Simulation summary

At the PBEsol level, Y3MoO6 (space group R-3) shows a V/N of 14 Å3/atom.
At the r2SCAN+D3(BJ) level, trigonal ZrSn₂S₅Se (space group P3m1) (biaxially strained by +1.6% in the (0001) plane, cell otherwise fixed) shows an energy difference ΔE with respect to the unstrained lattice of 6.004 meV atom⁻¹ and an avg. in-plane stress (+ = tension) of 2.476 GPa.
According to PBEsol, beta-SrCN₂ (remark: without LO-TO splitting) has a highest phonon wavenumber at q = 0 (without LO–TO splitting) of 2045 cm^-1.
According to r²SCAN, CoNi2Cu (space group P4/mmm) has a lowest zone-centre optic mode frequency (negative when imaginary) of 150.0 cm^-1.
At the rigid-ion Morse (force field) level, BaSrZr2O6 (space group P-6m2) (remark: doubtful: the cell and its end members may not have kept one structure) shows an alloy formation enthalpy from the P63/mmc parent compounds BaZrO₃ and SrZrO₃ of 2.361 meV atom⁻¹.
At the rev-vdW-DF2 level, tetragonal Cu₂AuIn (space group P4/mmm) (remark: without LO-TO splitting) shows a highest phonon wavenumber at q = 0 (without LO–TO splitting) of 183 cm^-1.
According to MACE-MPA-0 (machine-learned potential), rhombohedral Li₂TlAsI₆ (space group R-3) has an elastic constant C44 of 4.44 GPa, a ν (Hill average) of 0.265, a longitudinal wave velocity of the polycrystalline aggregate of 2.038 km s⁻¹, a transverse acoustic velocity vT in polycrystalline form of 1.153 km s⁻¹ and a θD from the mean sound velocity of 112.0 K.
At the HSE06+BSE level, orthorhombic Mg₂SiO₄ (space group Cmc2₁) shows a BSE refractive index at 589 nm of 1.824. Measurements on Mg2SiO4 (forsterite, Pnma) find a refractive index of 1.66 (at 589 nm).
According to BEEF-vdW, monoclinic Sr₂CrNbO₆ (space group C2/m) (remark: not the ground state) has a largest atomic spin magnetic moment of 2.673 Bohr magnetons.
According to rVV10, triclinic SiAsS (space group P-1) (ε_[100] = +1.2%, uniaxial) (remark: without LO-TO splitting) has a highest phonon wavenumber at q = 0 (without LO–TO splitting) of 500 cm^-1.
At the PBEsol level, tetragonal VZnGa₂ (space group P4/mmm) shows a longitudinal wave velocity of the polycrystalline aggregate of 5.109 km s⁻¹, a transverse acoustic velocity vT in polycrystalline form of 2.711 km s⁻¹ and a θD from the mean sound velocity of 375.4 K.
At the G0W0+BSE level, CrVO4-type InVO₄ shows a binding energy of the lowest Q = 0 exciton of 1.111 eV, a lowest bright exciton energy of 4.458 eV and a BSE refractive index at 589 nm of 2.019.
According to LDA, Pb2HgSeTe2 (space group Imm2) has a density of states N(E) averaged over approximately EF ± 0.2 eV of 0.327 states/eV per atom.
According to TPSS, W2IrPt (space group P4/mmm) (remark: doubtful: it includes the strain energy of another functional's geometry) has a formation enthalpy of -0.2 eV atom⁻¹.
At the PBEsol level, Ba2Sn3O8 (space group C2/m) (+0.75% biaxial strain in the (001) plane) shows a V/N of 16 Å3/atom.
According to r2SCAN+rVV10, monoclinic AlBN₂ (space group Cm) (biaxial ε∥ = +1.5%, (001) plane) has a calculated Eg^dir of 4.060 eV.
According to HSE06, CoAl2 (space group Fm-3m) has a density of states N(E) averaged over approximately EF ± 0.4 eV of 0.463 states/eV per atom.
According to r²SCAN, hexagonal Hf₂GeN (space group P6₃/mmc) (in the Ti₂GeN lattice) has an intrinsic resistivity at 300 K of 12 μΩ cm.
At the mBEEF level, La2W4PbSiGe2C2 (space group I4mm) shows a V/N of 17 Å3/atom.
At the PBEsol level, tetragonal TaIrGa₅ (space group P4/mmm) (remark: doubtful) shows a density of states N(E) averaged over approximately EF ± 0.2 eV of 0.420 states/eV per atom.
According to HSE06, tetragonal Y₂RuNi (space group P4/mmm) has a density of states N(E) averaged over approximately EF ± 0.2 eV of 0.322 states/eV per atom, a Hill-averaged shear modulus GH of 50.47 GPa, a VRH-averaged elastic modulus E of 129.9 GPa, an elastic constant C11 of 203.9 GPa, an elastic constant C12 of 49.35 GPa and an elastic constant C13 of 57.24 GPa.
At the HSE06 level, SrMg2H6 (space group P-31m) (-0.75% biaxial strain in the (11-20) plane) shows a cell length a of 5.117 Å, a c-axis length of 5.091 Å, a D_calc of 2.034 g cm⁻³, a mean nearest-neighbour distance of 1.992 Å, a shortest Sr nearest-neighbour distance of 2.414 Å and a largest Sr–ligand distance in the first coordination shell of 2.419 Å.
At the r²SCAN level, orthorhombic TaCo₂Cu (space group Immm) shows a density of states N(E) averaged over approximately EF ± 0.4 eV of 0.451 states/eV per atom and a maximum zone-centre vibrational frequency of the computational cell of 271.3 cm^-1.
According to r²SCAN, Cs4Cu4Te3Se (space group Cm) (-4.5% uniaxial strain along [100]) (remark: without LO-TO splitting) has a highest phonon wavenumber at q = 0 (without LO–TO splitting) of 303 cm^-1.